Calculated properties

Task: estimate the DD-RSH-CAM result for selenium substituting for oxygen (Se_O) in sinoite (disilicon dinitride oxide) (remark: the carriers may be the host's own; a charge may not be stable; the host's gap may be too wide).
Answer: (+2/+1) double donor level above the valence band 0.75 eV and (+2/+1) double donor level below the conduction band 7.36 eV

Task: estimate the DFT-HSE06 result for amorphous indium tungsten oxide with In:W = 5:1 (remark: a learned potential made the glass; not checked against measurements).
Answer: In contribution to the conduction band minimum 43 %, W contribution to the conduction band minimum 2 % and O contribution to the conduction band minimum 55 %

Task: estimate the transition-state theory on rev-vdW-DF2//r2SCAN+rVV10 result for the reaction N-H* + MoO2Cl2 → N-MoO2Cl* + HCl at a full inhibitor layer of HCOOH (bound by HCOOH + NH2* → CHO2* + NH3; 4.3 per nm²) on amorphous Si3N4 with 4.3 NH2 and 4.3 NH per nm² (1.16 nm² cell, gas at 10 Pa) (remark: not checked against measurements; an unconfirmed saddle; its edge-sharing tetrahedra may be unusually reactive; one patch of a glass that a learned potential made; the separated products may be too high; the slab has a lower form; with estimated vibrations).
Answer: log10(net TOF / s⁻¹) at 250 °C, without competing reactions -4.6, log10(net TOF / s⁻¹) at 400 °C, without competing reactions -3.7 and log10(net TOF / s⁻¹) at 550 °C, without competing reactions -3.0

Q: What does r2SCAN with HSE06 band edges give for tantalum substituting for silicon (Ta_Si) in GeSi3 (P-4m2) (ordered alloy, 2g site coordinated by 2 Si and 2 Ge, mean distance 2.38 Å) (remark: this method missed its lab check)?
A: The maximum stable charge state, q_max is 1 e and the minimum stable charge state is -1 e.